Computed values

According to r2SCAN meta-GGA, an additional rhodium atom in the amorphous Sc2O3 matrix (for q = 0, averaged over cells with only the lowest-energy site of each counted) (remark: not checked against measurements; a learned potential made the glass; the glass settled further in some cells) has an insertion energy relative to bulk Rh of 2.49 eV and a solution energy referenced to the isolated Rh atom of -2.92 eV.
According to PBEsol on r2SCAN geometries, a Mo dopant on an Os site in OsAl (space group Pm-3m, No. 221) (chemical potentials bounded by the elemental phases or spontaneous vacancy formation, competing compounds not considered) (remark: not checked against measurements) has a solution energy of Mo under Os-rich conditions, relative to bulk Mo of 0.81 eV and a solution energy of Mo under Al-rich conditions, relative to bulk Mo of 0.10 eV.
According to RPBE on r2SCAN geometries, a Sn interstitial defect in Pd2Si (space group P-62m, No. 189) (remark: not checked against measurements; a lower, disordered structure isn't counted) has a heat of solution of Sn from bulk tin of 0.51 eV.
At the RPBE on r2SCAN geometries level, interstitial Co in TiSi2 (space group Cmcm) (remark: not checked against measurements) shows a heat of solution of Co from bulk cobalt of -0.35 eV.
At the RPBE on r2SCAN geometries level, a Na dopant on a Si site in Ni3Si (space group Pm-3m, No. 221) (remark: not checked against measurements) shows a heat of solution of sodium (references: bulk Na and bulk Si) of 3.88 eV.
According to DD-PBE0 on r2SCAN geometries, an extra Rh atom in amorphous Al3O3N (charge +2, Fermi level at mid-gap, mean over cells' lowest sites) (remark: not checked against measurements; a learned potential made the glass) has a solution energy referenced to the isolated Rh atom of -1.58 eV.
At the RPBE on rescaled r2SCAN geometries level, interstitial P in ZrSi2 (space group Cmcm) (most stable site, P taken from PH3 with release of H2) (remark: not checked against measurements) shows a solution energy without ZPE correction of 3.04 eV and a ΔE_sol (with r2SCAN ZPE correction) of 2.86 eV.
According to rev-vdW-DF2 on r2SCAN+rVV10 geometries, one N2 molecule in amorphous GeSe (at one cell's lowest site, centred 2.87 Å from the nearest atom of the undisturbed glass, closest contact N to Ge 3.07 Å) (remark: not checked against measurements; a learned potential made the glass) has a solution energy E_sol (gas-phase reference, negative = bound) of 0.24 eV.
According to PBEsol on rescaled r2SCAN geometries, Cl trapped at a vacancy of Si in Ti5Si3 (space group P63/mcm) (Cl next to 9 Ti and 2 Si, including the vacancy's formation, Cl taken from HCl with release of H2, removed Si referred to the pure element) (remark: not checked against measurements) has a solution energy without ZPE correction of 2.22 eV and a ΔE_sol (with r2SCAN ZPE correction) of 2.21 eV.
According to r2SCAN+rVV10 on rescaled r2SCAN geometries, P trapped at a vacancy of Si in TaSi2 (space group P6222) (P next to 5 Ta and 7 Si, including the vacancy's formation, P taken from P2 gas, removed Si referred to the pure element) (remark: not checked against measurements) has a solution energy without ZPE correction of -1.08 eV and a ΔE_sol (with r2SCAN ZPE correction) of -1.05 eV.
According to r2SCAN meta-GGA, an additional molybdenum atom in the amorphous Y2Si2O7 matrix (charge state +2, E_F at midgap, averaged over the lowest-energy site of each cell) (remark: not checked against measurements; a learned potential made the glass) has an insertion energy relative to bulk Mo of 2.39 eV and a solution energy referenced to the isolated Mo atom of -3.23 eV.
At the PBEsol on r2SCAN geometries level, W on Al's site in AuAl2 (space group Fm-3m) (rich limits set by the pure elements or spontaneous vacancies, ignoring other compounds) (remark: not checked against measurements) shows a solution energy of W under Au-rich conditions, relative to bulk W of 2.61 eV and a solution energy of W under Al-rich conditions, relative to bulk W of 3.29 eV.
According to optB86b-vdW on r2SCAN geometries, an Os dopant on a Zr site in ZrB2 (space group P6/mmm, No. 191) (chemical potentials bounded by the elemental phases or spontaneous vacancy formation, competing compounds not considered) (remark: not checked against measurements; may not be converged with the cell's size) has a solution energy of Os under Zr-rich conditions, relative to bulk Os of 5.12 eV and a solution energy of Os under B-rich conditions, relative to bulk Os of 1.96 eV.
According to PBEsol on r2SCAN geometries, interstitial Fe in NbN (space group P-6m2) (remark: not checked against measurements) has a heat of solution of Fe from bulk iron of 6.24 eV.
According to r2SCAN meta-GGA, a Fe dopant on a Ta site in Ta4N5 (space group I4/m, No. 87) (chemical potentials bounded by the elemental phases or spontaneous vacancy formation, competing compounds not considered) (remark: not checked against measurements) has a solution energy of Fe under Ta-rich conditions, relative to bulk Fe of 2.30 eV and a solution energy of Fe under N-rich conditions, relative to bulk Fe of 0.34 eV.
At the PBEsol on rescaled r2SCAN geometries level, one N atom captured by the W monovacancy in W2C (space group P-31m, No. 162) (N coordination: 5 W + 2 C, incl. E_f of the W vacancy, μ_N from N2(g), μ_W from elemental W) (remark: not checked against measurements) shows a solution energy without ZPE correction of 1.56 eV and a ΔE_sol (with r2SCAN ZPE correction) of 1.59 eV.